Computed values

Formula; Case; Method; Remark; Al 2p3/2 binding energy (referenced to the vacuum level of the adsorbate-free surface, calibrated to one measured line) [eV]
AlN(10-10), with one F on each top Al and one H on each top N; "surface Al atom (bonded to F and 3 N, and to N of the adsorbate; 1.2 Å below the adsorbate-free surface's top heavy atom) beside intact adsorbed Hf(NMe2)4, at a coverage of 1.08/nm²"; r2SCAN ΔSCF on r2SCAN+rVV10 geometries; "its lab check passed, but had no case like this; its calibration, in a metal, may not carry over"; 80.81